Calculated properties

LAK ΔSCF on r²SCAN geometries gives a Ti atom (bonded to 3 N at 2.00 to 2.09 Å, 1 F at 2.12 Å and 1 O at 2.19 Å; bonded to the added F; in the electrode's outer plane that the polarization points away from) at interstitial F (2.1 Å into the orthorhombic Hf0.5Zr0.5O2 from the electrode's outer plane that the polarization points away from) in a stack of TiN(111)/orthorhombic Hf0.5Zr0.5O2/TiN(111) stack with 5.6 additional O atoms per nm² (remark: atoms' shifts narrowly missed their lab check; one small model of the interface; the oxide has a head-to-head domain wall) an E_B(Ti 2p, with defect) − E_B(Ti 2p, same atom without defect) of -0.11 eV.